First-principles data

## HoNiPb2 [Cmcm], no spin
r²SCAN results
ΔHf: -0.19 eV/atom

## monoclinic Ca2C2Te [C2/m]
r²SCAN results
ΔHf: -0.82 eV/atom

## hexagonal Li4NbV2Mo5N12 [P-6]
r²SCAN results
ΔHf: -0.92 eV/atom

## orthorhombic MgCoSb2 [Pnma]
r²SCAN+rVV10 results
ΔHf: -0.12 eV/atom

## trigonal Cr2SnTe5 [P3]
r²SCAN+rVV10 results
ΔHf: -0.34 eV/atom

## orthorhombic SrCu2O3 [Cmmm]
r²SCAN+U results
ΔHf: -1.59 eV/atom

## monoclinic Cu2ZrGeO6 [C2/c]
r²SCAN results
ΔHf: -1.86 eV/atom

## hexagonal RbB4CN3 [P-6m2]
r²SCAN+rVV10 results
ΔHf: -1.00 eV/atom

## Y3CuO5 [P21/m]
r²SCAN results
ΔHf: -3.22 eV/atom

## monoclinic CaCoCrVSe6 [C2/m]
r²SCAN results
ΔHf: -0.96 eV/atom

## monoclinic HgAs2S4 [C2]
r²SCANh results
ΔHf: -0.16 eV/atom

## orthorhombic Ho2Cu2O5 [Pna2_1]
r²SCAN results
ΔHf: -2.50 eV/atom

## Pt3Se2 [R32]
r²SCAN+rVV10 results
ΔHf: -0.08 eV/atom

## monoclinic HgAuTe2 [C2/m]
r²SCAN+rVV10 results
ΔHf: -0.08 eV/atom

## triclinic BaW2O7 [P-1], nonmagnetic calculation
r²SCAN results
ΔHf: -2.60 eV/atom

## Li2MgFeO4 [P2/c]
r²SCAN+U results
ΔHf: -2.14 eV/atom

## ZnFeIn2Ga2O7N [P3m1]
r²SCAN+U results
ΔHf: -1.69 eV/atom

## tetragonal PtAl4Ge [I4_1/amd], nonmagnetic calculation
r²SCAN results
ΔHf: -0.53 eV/atom

## Cs3NaGe4 [Pnma]
HSE06 results
ΔHf: -0.21 eV/atom

## Cr2Si [Immm]
r²SCAN results
ΔHf: -0.10 eV/atom

## orthorhombic Sr2Mg3S5 [Pmn2_1]
r²SCAN results
ΔHf: -1.95 eV/atom

## Ca4NiO5 [P-3m1]
r²SCAN+U results
ΔHf: -2.73 eV/atom

## monoclinic Ba3CaGeN4 [P2_1/c]
r²SCAN results
ΔHf: -0.71 eV/atom

## monoclinic Cu4CoSc2AlF24 [P2/m]
r²SCAN+U results
ΔHf: -2.58 eV/atom